DFT results

r²SCAN+rVV10 run on CsScV2S7 [C2] finished: m*_DOS (electrons) = 3.2 m_e, effective density of states at the conduction band edge at 300 K = 1.4e+20 cm^-3, energy separation to the next conduction band = 0.08 eV, effective mass of holes = 2.0 m_e, density-of-states mass m_d* for holes = 1.9 m_e, effective DOS N_v (T = 300 K) = 6.6e+19 cm^-3